PBEsol run on barium tin zirconium oxide BaSnZr₂O₆ (#25), -1% biaxial strain in the (001) plane finished: strain energy per atom = 2.047 meV/atom, average in-plane stress (tensile positive) = -2.213 GPa
PET-MAD-S 1.6 (machine-learned potential) run on CGe₂Si (#115), +0.5% uniaxial strain along [100] finished: strain energy per atom = 0.171 meV/atom, tension-positive uniaxial stress = 0.755 GPa
PBEsol run on BaCaTi2O6 (P4/mmm), +1.5% biaxial strain in the (001) plane finished: strain energy per atom = 5.790 meV/atom, average in-plane stress (tensile positive) = 5.303 GPa
PET-OMAD-S (machine-learned potential) run on wurtzite GaAs (P63mc), +1.2% uniaxial strain along [11-20] finished: strain energy per atom = 0.924 meV/atom, tension-positive uniaxial stress = 1.107 GPa
PET-OMat-S+D3(BJ) (machine-learned potential) run on ordered CoGe₀.₂₅Si₀.₇₅ (#146), +2% biaxial strain in the (10-10) plane finished: strain energy per atom = 10.47 meV/atom, average in-plane stress (tensile positive) = 7.500 GPa
PBEsol run on ordered Cd₀.₂₅Zn₀.₇₅O (#8), +1% biaxial strain in the (100) plane finished: strain energy per atom = 1.371 meV/atom, average in-plane stress (tensile positive) = 1.698 GPa
revTPSS run on argutite (GeO₂), +2% biaxial strain in the (001) plane, other dimensions held finished: strain energy per atom = 1.331 meV/atom, average in-plane stress (tensile positive) = 8.688 GPa
PET-MAD-S 1.6 (machine-learned potential) run on ordered Sn₀.₅Ge₀.₅O₂ (#65), +1.5% uniaxial strain along [010] finished: strain energy per atom = 3.097 meV/atom, tension-positive uniaxial stress = 6.094 GPa
GFN1-xTB (tight binding) run on ordered GaP₀.₅As₀.₂₅Sb₀.₂₅ (#8), +2.25% shear strain between [100] and [010] finished: strain energy per atom = 0.930 meV/atom, stress in shear = 0.545 GPa
MACE-MPA-0 (machine-learned potential) run on AlAs₂Ga₂P (#5), +2.25% biaxial strain in the (001) plane finished: strain energy per atom = 7.428 meV/atom, average in-plane stress (tensile positive) = 2.236 GPa
PBE run on SrPbSn2O6 (I-42m), +1% uniaxial strain along [001] finished: strain energy per atom = 0.733 meV/atom, tension-positive uniaxial stress = 1.824 GPa
PET-MAD-S 1.6 (machine-learned potential) run on indium gallium zinc oxide InGaZnO₄ (#160), -2% uniaxial strain along [11-20] finished: strain energy per atom = 2.489 meV/atom, tension-positive uniaxial stress = -3.458 GPa
PBE run on Pb3Se2Te (C2/m), +2% biaxial strain in the (001) plane finished: strain energy per atom = 5.658 meV/atom, average in-plane stress (tensile positive) = 1.402 GPa
SevenNet-0 (machine-learned potential) run on Mo-Pt-Al compound Mo₆PtAl (#200), -2% uniaxial strain along [001] finished: strain energy per atom = 8.572 meV/atom, tension-positive uniaxial stress = -8.524 GPa
r²SCAN run on orthorhombic BaO₃Ti, +1.2% biaxial strain in the (100) plane finished: strain energy per atom = 1.413 meV/atom, average in-plane stress (tensile positive) = 1.797 GPa
PBE run on lead tin titanium oxide Pb₂SnTiO₆ (#25), +6.75% shear strain between [100] and [010] finished: strain energy per atom = 16.43 meV/atom, stress in shear = 5.245 GPa
PBEsol run on ordered Mg₀.₇₅Zn₀.₂₅Te (#65), +3% uniaxial strain along [001] finished: strain energy per atom = 4.889 meV/atom, tension-positive uniaxial stress = 2.050 GPa
GFN1-xTB (tight binding) run on wurtzite BP, +2% biaxial strain in the (0001) plane finished: strain energy per atom = 12.21 meV/atom, average in-plane stress (tensile positive) = 7.848 GPa
EAM (force field) run on Ru, +2.25% biaxial strain in the (10-10) plane finished: strain energy per atom = 13.24 meV/atom, average in-plane stress (tensile positive) = 8.712 GPa
r²SCAN run on marcasite-type OsP₂ (#58), +1.6% uniaxial strain along [010] finished: strain energy per atom = 6.236 meV/atom, tension-positive uniaxial stress = 8.267 GPa
PET-OMat-S (machine-learned potential) run on iron nickel phosphide FeNiP (#6), -2% biaxial strain in the (010) plane finished: strain energy per atom = 8.531 meV/atom, average in-plane stress (tensile positive) = -6.920 GPa
SevenNet-l3i5 (machine-learned potential) run on beta-NOTa, +3% uniaxial strain along [100], other dimensions held finished: strain energy per atom = 11.70 meV/atom, tension-positive uniaxial stress = 11.10 GPa
rigid-ion Morse (force field) run on tetragonal rutile O₂Sn, -3% biaxial strain in the (001) plane finished: strain energy per atom = 29.06 meV/atom, average in-plane stress (tensile positive) = -13.46 GPa
PBEsol run on indium gallium aluminum phosphide InGa₄AlP₆ (#146), +1% biaxial strain in the (0001) plane finished: strain energy per atom = 2.312 meV/atom, average in-plane stress (tensile positive) = 1.764 GPa
PBE run on ordered Sn₀.₄Si₀.₆C (#8), +2.4% uniaxial strain along [010] finished: strain energy per atom = 6.948 meV/atom, tension-positive uniaxial stress = 7.377 GPa
PET-OMat-S (machine-learned potential) run on NiAl2O4 (Fd-3m), +1.5% uniaxial strain along [110], other dimensions held finished: strain energy per atom = 2.015 meV/atom, tension-positive uniaxial stress = 4.550 GPa
PBE run on ordered Hf₀.₅Ti₀.₅Se₂, sheet, +1% uniaxial strain along a shortest lattice vector finished: strain energy per atom = 0.542 meV/atom, uniaxial stress (tension positive) = 0.573 N/m
PET-OMat-S (machine-learned potential) run on Li3Co4O4F3 (I4/mmm), +2% biaxial strain in the (001) plane, other dimensions held finished: strain energy per atom = 6.267 meV/atom, average in-plane stress (tensile positive) = 4.998 GPa
r²SCAN run on MoSeTe, sheet, +2.4% biaxial strain in its plane finished: strain energy per atom = 13.85 meV/atom, average in-plane stress (tensile positive) = 2.703 N/m
GFN1-xTB (tight binding) run on rutile O₂Ru, -0.5% uniaxial strain along [001] finished: strain energy per atom = 0.296 meV/atom, tension-positive uniaxial stress = -1.319 GPa
PET-MAD-S 1.6 (machine-learned potential) run on indium scandium oxide InSc₃O₆ (#8), +3.6% biaxial strain in the (010) plane finished: strain energy per atom = 29.70 meV/atom, average in-plane stress (tensile positive) = 10.27 GPa
LDA run on InGa3As3Sb (Cm), +3% uniaxial strain along [001] finished: strain energy per atom = 6.458 meV/atom, tension-positive uniaxial stress = 2.719 GPa